Computed values

At the PBEsol level, a substitutional Ni atom complexed with a monovacancy in α-titanium (in the lowest form on its migration path) (remark: a rival form or path lies close; this method missed its lab check) shows a relaxation volume ΔV<sub>rel</sub> of -15.5 Å3.
According to DD-r2SCAN, a substitutional Ga atom complexed with a Cr interstitial in c-elemental silicon (in its lowest form at each charge) has a relaxation volume for q = +1, E<sub>F</sub> at the VBM of 10.4 Å3, a relaxation volume for q = +1, E<sub>F</sub> at the CBM of 7.7 Å3, a lowest (most negative or least positive) strain derivative of the formation energy among defect orientations, (001) biaxial tension, charge state +1, Fermi level at the valence band maximum of -101 meV/%, a largest (most positive) strain derivative of the formation energy among defect orientations, (001) biaxial tension, charge state +1, Fermi level at the valence band maximum of -42 meV/%, a strain derivative of the defect formation energy for uniaxial stress along [110] (tensile strain positive), charge state +1, E<sub>F</sub> at the VBM, minimum over defect orientations of -54 meV/% and a max. dE_f/dε over orientations (uniaxial stress ∥ [110], tensile ε > 0, q = +1, E<sub>F</sub> = E<sub>VBM</sub>) of -4 meV/%.